Simulation summary

DFT-r2SCAN gives a neutral P-on-As antisite (site 3 of 3) in Ga4Al2P3As3 (P3m1) (36-atom cell, from the pure elements) a formation energy E_f of -0.15 eV.